DFT results

formula, symmetry, theory, ΔEf [eV/atom]
Ni2Co3Cu3Al8, Amm2, MACE-MPA-0 (machine-learned potential), -0.47
Sr12AgPt3, R-3, PBEsol, -0.39
NaLi₇O₈, "Imm2, orthorhombic", HSE06, -1.38
HoH₂O₂Cl, "P2₁/m, monoclinic", mBEEF, -2.22